Simulation summary

formula & system & method & ZPL (e⁻ capture at q = +2) [eV] & Franck–Condon relaxation energy on electron trapping by the +2 charge state [eV] & average phonon energy for electron capture in charge state +2 [meV] & lower-bound estimate of the Huang–Rhys parameter S for electron trapping in charge state +2 & classical energy barrier to non-radiative electron capture by the defect in charge state +2 [eV] & emission FWHM at 300 K for electron capture in charge state +2 [eV] \\
\hline
ZnTe & Hf at the Zn position & r2SCAN+rVV10 with HSE06 band edges & 1.32 & 0.15 & 19 & 8.0 & 2.27 & 0.21 \\